1. Pb4Sn4Te5Se3 in Cm: vdW-DF-C09 (remark: doubtful: it includes the strain energy of another functional's geometry) energy of mixing from PbSnSe2 and PbSnTe2 in the P21/m structure 44.02 meV/atom